DFT results

When Th3O4NH [I-4m2] is calculated with r²SCAN, the ρ_calc is 9.72 g/cm³ and the E_coh is 7.30 eV per atom.
When rock-salt CoO [Fm-3m, No. 225] is calculated with r²SCAN, the ρ_calc is 6.58 g/cm³, the energy above the convex hull of competing phases is 120 meV per atom and the E_coh is 4.86 eV per atom. Measurements on it find a density of 6.45 g/cm³ (halite, calculated from molar volume) and a cohesive energy of 911.8 kJ/mol (298.15 K, atomisation enthalpy at 298 K).
We ran r²SCAN on Ra2ZnWO6 [R-3m] and found that its ρ_calc is 9.11 g/cm³, its energy above the convex hull of competing phases is 8 meV per atom and its E_coh is 5.55 eV per atom.
We ran r²SCAN+U+rVV10 on Ba2CoO3I [P4/nmm, No. 129] and found that its ρ_calc is 5.99 g/cm³.
We ran r²SCAN+U on K13Fe4O17 [P-1] and found that its ρ_calc is 2.79 g/cm³ and its energy above the convex hull of competing phases is 30 meV per atom.
When CuFe2O4 [P1, No. 1] is calculated with r²SCAN, the ρ_calc is 5.42 g/cm³, the energy above the convex hull of competing phases is 77 meV per atom, the E_coh is 4.86 eV per atom and the DOS(E_F) is 0.09 per eV per atom. Experiment gives CuFe2O4 (spinel) a density of 5.28 g/cm³ (X-ray density).
When Li2RhGe [F-43m] is calculated with PBE, the ρ_calc is 5.93 g/cm³, the E_coh is 3.67 eV per atom and the DOS(E_F) is 0.43 per eV per atom.
We ran PBE on B2 TbTe and found that its ρ_calc is 8.72 g/cm³ and its DOS(E_F) is 0.67 per eV per atom.
We ran r²SCAN+rVV10 on Tl3PbCl5 [P41, No. 76] and found that its ρ_calc is 6.45 g/cm³, its energy above the convex hull of competing phases is 5 meV per atom and its E_coh is 3.16 eV per atom.
When Rb2NaLaSb2 [P-4m2, No. 115] is calculated with r²SCAN, the ρ_calc is 3.89 g/cm³, the energy above the convex hull of competing phases is 12 meV per atom and the E_coh is 2.80 eV per atom.
When TiVNiZn [F-43m, No. 216] is calculated with r²SCAN, the ρ_calc is 6.86 g/cm³, the energy above the convex hull of competing phases is 36 meV per atom, the E_coh is 4.12 eV per atom and the DOS(E_F) is 0.09 per eV per atom.
When Na4NpO5 [I4/m, No. 87] is calculated with r²SCAN, the ρ_calc is 5.28 g/cm³, the energy above the convex hull of competing phases is -59 meV per atom and the E_coh is 4.72 eV per atom.
We ran r²SCAN on CaAu4In2 [Fmmm, No. 69] and found that its ρ_calc is 12.00 g/cm³, its energy above the convex hull of competing phases is 118 meV per atom, its E_coh is 3.32 eV per atom and its DOS(E_F) is 0.33 per eV per atom.
We ran r²SCAN+rVV10 on Mn2CrHf2N5 [Cmc21, No. 36] and found that its ρ_calc is 8.51 g/cm³, its energy above the convex hull of competing phases is 48 meV per atom and its E_coh is 6.06 eV per atom.
When SrMnRuP2 [P4/mmm, No. 123] is calculated with r²SCAN, the ρ_calc is 5.29 g/cm³, the energy above the convex hull of competing phases is -4 meV per atom, the E_coh is 4.64 eV per atom and the DOS(E_F) is 0.17 per eV per atom.
When K2SiP2 [Ibam, No. 72] is calculated with PBE, the ρ_calc is 2.01 g/cm³ and the E_coh is 3.16 eV per atom.
We ran r²SCAN on BaMgThO4 [Cmc21, No. 36] and found that its ρ_calc is 6.62 g/cm³ and its E_coh is 6.23 eV per atom.
We ran r²SCAN on NbMo2CoB3 [Cmcm] and found that its ρ_calc is 8.50 g/cm³, its energy above the convex hull of competing phases is 12 meV per atom, its E_coh is 6.42 eV per atom and its DOS(E_F) is 0.45 per eV per atom.
When VRuRhZn [P4/nmm, No. 129] is calculated with r²SCAN, the ρ_calc is 10.03 g/cm³, the energy above the convex hull of competing phases is -36 meV per atom, the E_coh is 4.94 eV per atom and the DOS(E_F) is 0.13 per eV per atom.
When Hf2ZrN [P63/mmc, No. 194] is calculated with r²SCAN, the ρ_calc is 10.96 g/cm³, the E_coh is 6.76 eV per atom and the DOS(E_F) is 0.83 per eV per atom.
We ran PBE on SnO [R-3] and found that its ρ_calc is 4.86 g/cm³, its energy above the convex hull of competing phases is 45 meV per atom and its E_coh is 4.36 eV per atom. When SnO (P4/nmm) is measured, the cohesive energy is 4.3 eV per atom (heat of atomization of crystalline solid). When SnO (tetragonal, P4/nmm) is measured, the density is 6.45 g/cm³ (298 K).
When Li4B3N3Se2 [R32, No. 155] is calculated with r²SCAN, the ρ_calc is 2.40 g/cm³ and the E_coh is 5.04 eV per atom.
We ran r²SCAN on HfCoH7 [F-43m, No. 216] and found that its ρ_calc is 6.74 g/cm³, its energy above the convex hull of competing phases is 180 meV per atom and its E_coh is 3.09 eV per atom.
When TlFeF6 [Fm-3m] is calculated with r²SCAN, the ρ_calc is 4.57 g/cm³, the energy above the convex hull of competing phases is 50 meV per atom and the E_coh is 3.77 eV per atom.